With MS-B86bl, we obtain for PbSnTeSe in Pmm2 (-1.5% axial strain along [100] at fixed cross-section) an energy relative to the unstrained structure of 1.624 meV atom⁻¹ and a uniaxial stress (tension positive) of -1.013 GPa.
With PET-OMAD-S (machine-learned potential), we obtain for B2 PdIn (biaxially strained by +3% in the (111) plane) an energy relative to the unstrained structure of 19.49 meV atom⁻¹ and a mean in-plane stress σ$_∥$ (positive = tensile) of 5.843 GPa.
Calculations on Ga$_2$Sc$_3$N$_5$ in C2/m (+3% (010) biaxial strain, out-of-plane dimension fixed) with PET-OMat-S (machine-learned potential) yield an energy relative to the unstrained structure of 25.96 meV atom⁻¹ and a mean in-plane stress σ$_∥$ (positive = tensile) of 11.60 GPa.
Calculations on a sheet of WS2 (-1% biaxial strain in its plane) with WC yield an energy relative to the unstrained structure of 3.330 meV atom⁻¹ and a mean in-plane 2D stress (positive = tensile) of -1.896 N/m.
With r2SCAN, we obtain for TiNi$_5$Cu$_2$ in I4/mmm (+1.6% (001) biaxial strain, out-of-plane dimension fixed) an energy relative to the unstrained structure of 7.160 meV atom⁻¹ and a mean in-plane stress σ$_∥$ (positive = tensile) of 6.222 GPa.
With PET-MAD-S 1.6 (machine-learned potential), we obtain for Ta$_2$Si in I4/mcm (ε_[100] = -0.8%, uniaxial) an energy relative to the unstrained structure of 0.869 meV atom⁻¹ and a uniaxial stress (tension positive) of -2.138 GPa.
With PBEsol, we obtain for In$_2$Ga$_4$AlSb$_7$ in R3m (biaxially strained by +1.5% in the (11$\bar{2}$0) plane) an energy relative to the unstrained structure of 3.857 meV atom⁻¹ and a mean in-plane stress σ$_∥$ (positive = tensile) of 1.411 GPa.
Calculations on Pb$_5$S$_2$Se$_2$Te in C2/m (ε_[010] = -1.5%, uniaxial) with PBEsol yield an energy relative to the unstrained structure of 2.848 meV atom⁻¹ and a uniaxial stress (tension positive) of -2.167 GPa.
Calculations on Sr$_2$Au$_{10}$AlGa in P$\bar{4}$m2 (-3% axial strain along [001] at fixed cross-section) with r2SCAN (remark: doubtful) yield an energy relative to the unstrained structure of 11.60 meV atom⁻¹.
With PBEsol, we obtain for Sn5S2Se2Te in R3m (+1.6% biaxial strain in the (10-10) plane, other dimensions held) an energy relative to the unstrained structure of 4.745 meV atom⁻¹ and a mean in-plane stress σ$_∥$ (positive = tensile) of 1.719 GPa.
With r2SCAN+D3(BJ), we obtain for cinnabar-type HgO (ε_[11$\bar{2}$0] = -1%, uniaxial) an energy relative to the unstrained structure of 0.293 meV atom⁻¹ and a uniaxial stress (tension positive) of -0.437 GPa.
With PBEsol, we obtain for TaNbN in Cm (biaxially strained by +0.75% in the (001) plane) (remark: doubtful) an energy relative to the unstrained structure of 1.955 meV atom⁻¹.
Calculations on SrMgSi in Pnma (ε_[100] = +1%, uniaxial) with PET-MAD-S 1.6 (machine-learned potential) yield an energy relative to the unstrained structure of 0.728 meV atom⁻¹ and a uniaxial stress (tension positive) of 0.913 GPa.
With LDA, we obtain for MoSeTe in Cm (biaxially strained by -1.5% in the (100) plane) an energy relative to the unstrained structure of 6.189 meV atom⁻¹ and a mean in-plane stress σ$_∥$ (positive = tensile) of -3.029 GPa.
With PET-OMat-S (machine-learned potential), we obtain for Cs$_3$SO$_4$H in P$\bar{4}$3m (ε_[111] = +1%, uniaxial) an energy relative to the unstrained structure of 0.236 meV atom⁻¹ and a uniaxial stress (tension positive) of 0.301 GPa.
Calculations on MgBe$_4$SSe$_4$ in R3m (biaxially strained by +3% in the (10$\bar{1}$0) plane) with PET-OMAD-S (machine-learned potential) yield an energy relative to the unstrained structure of 14.34 meV atom⁻¹ and a mean in-plane stress σ$_∥$ (positive = tensile) of 4.122 GPa.